DFT results

| formula | system | functional | remark | result |
|---|---|---|---|---|
| Si(100)-(2×1), with one H on each dimer atom, carrying the product of MoO2Br2 → MoOBr2(H)* + O* (with what it took from the surface in brackets) | reaction MoHOBr2* + H2 → MoH2Br2(OH)*, 1.18 nm² supercell | HSE06-D3(BJ)//r2SCAN+rVV10 | not checked against measurements | adsorbed-product state energy with respect to the isolated reactants 0.40 eV |
| [VO(O2)2(OH)]²⁻ in aqueous solution | roughly pentagonal pyramidal, singlet, ligand bound by 4 O; ligand, in any protonation state: peroxide | ωB97M-V/SMD//B3LYP-D4 with no outer waters | - | HOMO energy level (E_HOMO) -8.566 eV; lowest unoccupied MO energy (orbital may be spatially diffuse) 1.026 eV; Gibbs energy of solvation in a continuum solvent -913.2 kJ mol⁻¹; total dipole moment (COM origin) 2.07 D |
| Cu thermal ALD process [CuCl]3/NH3 on Cu(111) | doses: 10 Pa for 2 s then 100 Pa for 10 s, with 5 s purges | a mean-field microkinetic model on r2SCAN+rVV10//rev-vdW-DF2 (worse than guessing on published processes) | this model missed its lab check; growth may be false or begin too cold, as the functionals may put it too far downhill | bottom of the ALD process temperature window, scan of 50–400 °C 375 °C; T_max of the ALD window (temperature scan from 50 to 400 °C) 400 °C |
| amorphous In-Ga-Zn oxide (In:Ga:Zn = 10:1:1) | O atom (bonded to 3 In; 3.04 Å from the defect) at interstitial H (charge +1; as a hydroxyl; nearest metals In at 2.6 Å, In at 2.7 Å, In at 2.8 Å, Ga at 3.0 Å and In at 3.2 Å) | DFT (r2SCAN) | such values missed their lab check; a learned potential made the glass | oxygen-17 quadrupolar coupling C_Q 5.37 MHz; EFG asymmetry parameter η 0.20 |
| the reaction Al(CH3CH(CH2)CH3)2* + TiCpCl3* → Al(CH3CH(CH2)CH3)2Cl* + TiCpCl2* on Al-terminated Al3Ti(110) | - | harmonic transition-state theory on rev-vdW-DF2 | this method missed its lab check on barriers; the program warned about an electronic state; a lower minimum lies just before the saddle | base-10 logarithm of the per-site forward rate constant in s⁻¹ at 200 °C and unit coverages 12.2; base-10 logarithm of the per-site forward rate constant in s⁻¹ at 300 °C and unit coverages 12.0; base-10 logarithm of the per-site forward rate constant in s⁻¹ at 400 °C and unit coverages 11.8 |
| a-InGaZnO (In:Ga:Zn = 1:3:6) | O atom (neighbours Ga at 1.83 Å (which has 4 O), Zn at 1.93 Å (4 O), Zn at 2.01 Å (5 O), Ga at 2.28 Å (5 O); 2.53 Å from the defect) at interstitial H (charge 0; as H on metal; nearest metals Zn at 1.8 Å, Zn at 1.8 Å, Ga at 2.9 Å, Ga at 2.9 Å and Zn at 3.2 Å) | LAK on r2SCAN geometries | a learned potential made the glass; the structure isn't a minimum in HSE06; this form is never the stable one in HSE06 | local s spin magnetization inside the PAW sphere 0.004 electrons; p spin population ρ_p inside the atom's PAW sphere 0.081 electrons |
| Al2O3(0001) (α phase, clean surface) | Ru atom (bonded to 10 C, and to Al of the surface) of intact adsorbed Ru(EtCp)2, surface coverage 0.73 nm⁻² | PBEsol ΔSCF on r2SCAN+rVV10 geometries | not checked against measurements; less sure for a transition metal in a compound | core-level Ru 3d5/2 binding-energy shift (relative to Ru bonded to 10 C in gaseous Ru(EtCp)2) 0.63 eV |
| the gas-phase dissociation In(dmae) → In + dmae | dmae: 2-dimethylaminoethoxo | PBE0-D3(BJ)//ωB97X-D3(BJ) | not checked against measurements | energy required to break the bond at T = 0 K 3.58 eV |
| Cu2O(100) with 5.6 bridging OH per nm² (a model of copper's native oxide) | reaction O-H* + Ru(EtCp)(NC4H4) → O-Ru(EtCp)* + pyrrole (Ru(EtCp)(NC4H4) = (ethylcyclopentadienyl)(pyrrolyl)ruthenium), 1.43 nm² cell, gas at 10 Pa | transition-state theory on r2SCAN+rVV10 | this method missed its lab check on sticking probabilities; a higher saddle may lie on the way | Arrhenius activation energy of the surface reaction starting from the adsorbed state at 250 °C 1.22 eV; log10 of the forward prefactor in s⁻¹ at 250 °C, with the adsorbed state as the initial state 12.7; log10 of the rate constant from the adsorbed state in s⁻¹ at 250 °C 0.9; common logarithm of the rate coefficient for the reverse process (per second) at 250 °C 10.4; log10 of the reaction probability per surface collision at 250 °C -6.7 |
| gas-phase reaction RhO2 → Rh + O2 | - | transition-state theory on ωB97M(2)//PBE0-D3(BJ) with Lindemann falloff | the same calculation in ωB97M-V missed its lab check on main-group rates; the saddle lies below the separated products; far from the other functionals; spin-orbit coupling is treated only roughly; a ground state's spin is unsure | log10 of the rate constant in s⁻¹ at 300 °C in 100 Pa of N2 -26.5 |
| glassy InGaZnO4 | one He atom, one amorphous cell, at its Ga2Zn2O4 ring bottleneck, nearest atom 1.26 Å from the center in the gas-free matrix, minimum penetrant–matrix distance He–O 2.07 Å | rev-vdW-DF2 on r2SCAN+rVV10 geometries | not checked against measurements; a learned potential made the glass; bonds of the glass change; the energy may include a settling of the glass | gas permeation barrier, taken as the maximum insertion energy along the easiest path through the glass with respect to the free gas 1.86 eV; diffusion barrier (highest point on the lowest-barrier path through the glass, relative to the lowest-energy site) 1.60 eV |
| an extra Ru atom in amorphous HfSiO4 | charge +1, Fermi level at mid-gap, mean over cells' lowest sites | DFT (r2SCAN) | not checked against measurements; a learned potential made the glass | incorporation energy with respect to bulk Ru 3.15 eV; solution energy (atomic Ru reference) -3.12 eV |